Simulation summary

Compound, System, Method, Remark, "Binding energy of Se relative to a free Se atom (positive if bound), charge state +2 before and after binding [eV]"
"near-interfacial V_O defect with one Se atom added, a-Al2O3 on a-InGaZnO4", 0.2 Å into the amorphous InGaZnO4 from interface 1, HISS, one site in one model; a lower structure may be missing; its depth differs with its charge; not checked against measurements, 1.37